Simulation summary

formula & symmetry & case & method & remark & result \\
\hline
silicon carbide (SiC) & F$\bar{4}$3m & As substituting for Si at the Si core of a 90° Shockley partial, Burgers vector 1/6⟨112⟩, line along ⟨110⟩, glide plane (111), core structure: glide set, with the double-period reconstruction, one defect per 12.3 Å of line & HSE06 on r²SCAN geometries & not checked against measurements & thermodynamically stable defect charge state at the core, midgap Fermi level 1 e; thermodynamically stable defect charge state in bulk, midgap Fermi level 1 e \\
bare Cu(111) & - & surface Cu atom (bonded to 9 Cu, and to C and Co of the adsorbate; 0.1 Å above the adsorbate-free surface's top heavy atom; one of 2 alike) beside the adsorbed product of the step CCTBA → CO* + C11H10Co2O5* (CCTBA dissociates at its Co-C bond), coverage 1.14 per nm² & r²SCAN+rVV10 & the product may have lower forms & shortest Cu-Cu bond distance 2.50 Å; longest Cu–Cu bond length 2.59 Å; surface–adsorbate Cu–C bond length 2.19 Å; surface–adsorbate Cu–Co bond length 2.53 Å \\
amorphous TiSi2O6 & - & one Kr atom, at one cell's bottleneck, in a ring of 2 Ti, 4 Si and 6 O atoms, centred 1.86 Å from the nearest atom of the undisturbed glass, closest contact Kr to O 2.73 Å & r²SCAN on r²SCAN+rVV10 geometries & not checked against measurements; a learned potential made the glass & gas permeation barrier, taken as the maximum insertion energy along the easiest path through the glass with respect to the free gas 2.29 eV; overall diffusion barrier along the optimal minimum-energy path (MEP) through the glass, referenced to the lowest-energy site 2.30 eV \\
OH-terminated α-cristobalite SiO$_{2}$(101) with 4.9 single Si-OH groups per nm² & - & band of the antisymmetric C-H stretch of CH3 bonded to Si (6 modes per cell) at the reacting site before the step O-SiMe3* + ZrCl4 → O-ZrCl3* + SiMe3Cl (earlier: SiMe3(NMe2) binds at O-H and loses NMe2 as HNMe2), 1.6 nm² supercell & r²SCAN+rVV10 & not checked against measurements & out-of-plane IR intensity per cell 17 km/mol \\
theta-Al2O3 & C2/m & F on O's site next to Ga on Al's site, charge 0, spin 1/2, on the Al site with 4 O at a mean 1.77 Å and the O site with 3 Al at a mean 1.83 Å, about Cs symmetry & DD-PBE0 on HSE06 geometries & this charge is never the stable one & sum of Al atomic spin populations 0.06 electrons; sum of F atomic spin populations 0.12 electrons; sum of Ga atomic spin populations 0.46 electrons; sum of O atomic spin populations 0.36 electrons \\
In_3 on clean C54 TiSi$_{2}$(001) & - & most stable flat-lying geometry & r²SCAN+rVV10 & the thin slab distorts; the surface is metastable, as it has a lower form & shortest In-In internuclear distance in the cluster 2.93 Å; shortest bond length to surface Si 2.66 Å; net Bader charge of the cluster -0.01 e; m$_{s}$ of the cluster (Hirshfeld, net) 0.0 Bohr magnetons; E$_{adh}$, frozen free-cluster reference (positive = bound) 5.29 eV \\
homogeneous gas-phase protolytic reaction between AlH(CH$_{3}$)$_{2}$ and PH$_{3}$ producing AlH(CH$_{3}$)(PH$_{2}$) and CH$_{4}$ & - & - & ωB97X-D3(BJ) & - & d(Al–P) of the new bond in the first product 2.31 Å; Mayer bond order of the new Al-P bond in the first product 1.07; net atomic charge of Al in the first product by Hirshfeld partitioning 0.48 e; length of the newly formed H–C bond in the second product 1.10 Å; Mayer bond order between the newly bonded H and C atoms in the second product 1.00 \\
amorphous In-Ga oxide (In:Ga = 3:1) & - & O atom (bonded to 4 In at 2.02 to 2.24 Å), defect-free, quenched sample 6 & HSE06 on r²SCAN geometries & such values missed their lab check; a learned potential made the glass & C_Q(¹⁷O) -2.45 MHz \\